We ran r²SCAN+rVV10 on the reaction O-H* + HfCp(OMe)3 → O-Hf(OMe)3* + CpH (HfCp(OMe)3 = (cyclopentadienyl)trimethoxohafnium) at a full inhibitor layer of (dimethylamino)trimethylsilane (bound by SiMe3(NMe2) + H* → SiC3H9* + C2H7N; 2.5 per nm²), less one molecule per cell, on amorphous HfO2 with 6.7 OH per nm² (1.19 nm² cell) (remark: one patch of a glass that a learned potential made) and found that its H–C distance between the reacting atoms in the transition state is 1.37 Å, its Hf–O distance between the reacting atoms in the transition state is 2.04 Å, its O–H distance between the reacting atoms in the transition state is 1.27 Å, its transition-state Hf···C separation, minimum of 5 reacting pairs is 2.84 Å and its maximum reacting Hf-C separation at the transition state among 5 is 3.91 Å.